Computed values

alpha-alumina [R-3c, rhombohedral], Ir_Al, charge -1, spin 1/2, about C1 symmetry, nucleus: O with 4 Al at 1.80 to 2.02 Å, 4.3 Å from the atom with the most spin
functional: PBEsol on HSE06 geometries
remark: the sign means little, as η is near 1
nuclear quadrupole coupling constant of ¹⁷O: -2.05 MHz

zircon-type hafnium silicate, B_Si–B_Si center, charge -1, spin 1/2, about C1 symmetry, nucleus: O with 1 B at 1.63 Å and 2 Hf at 2.31 to 2.32 Å, with the most spin
functional: r²SCAN on HSE06 geometries
remark: this charge is never the stable one
nuclear quadrupole coupling constant of ¹⁷O: -10.8 MHz
Voronoi spin population of the atom: 0.728 electrons

monoclinic hafnium oxide, S_O–S_O center, charge +1, spin 1/2, on the O site with 3 Hf at a mean 2.08 Å and the O site with 3 Hf at a mean 2.08 Å, about C1 symmetry, nucleus: O with 4 Hf at 2.08 to 2.27 Å, 6.97 Å from the atom with the most spin
functional: r²SCAN on HSE06 geometries
remark: this charge is never the stable one
nuclear quadrupole coupling constant of ¹⁷O: 0.84 MHz
Voronoi spin population of the atom: 0.011 electrons

monoclinic zirconia, Ge_Zr–Ta_Zr center, charge 0, spin 1/2, about C1 symmetry, nucleus: O with 3 Zr at 2.10 to 2.22 Å, 2.42 Å from the atom with the most spin
functional: r²SCAN on HSE06 geometries
remark: this charge is never the stable one
nuclear quadrupole coupling constant of ¹⁷O: -1.04 MHz
Voronoi spin population of the atom: 0.064 electrons